Computed values

1. TaMnRu2 (Fm-3m), (111) surface: DFT-r2SCAN surface formation energy 2.9 J m-2
2. Pb15RhS32(011) surface (#1): DFT-r2SCAN surface formation energy 0.3 J m-2
3. Fe8Ga(31-1) surface (#12): DFT-r2SCAN surface formation energy 2.4 J m-2
4. Ca2Sb2O7 (Imma), (013) surface: DFT-r2SCAN (remark: may be polar) surface formation energy 1.7 J m-2
5. ordered Sn0.1Si0.9(011) surface (#44): DFT-r2SCAN (remark: may be polar) surface formation energy 1.3 J m-2
6. ZnBeSi2N4(112) surface (#82): DFT-r2SCAN (remark: may be polar) surface formation energy 3.0 J m-2
7. NbZnAl2(111) surface (#123): DFT-r2SCAN surface formation energy 1.3 J m-2
8. L10 AgSbTe2(111) surface: r2SCAN+rVV10 (remark: perhaps lowered by a distortion) surface formation energy 0.4 J m-2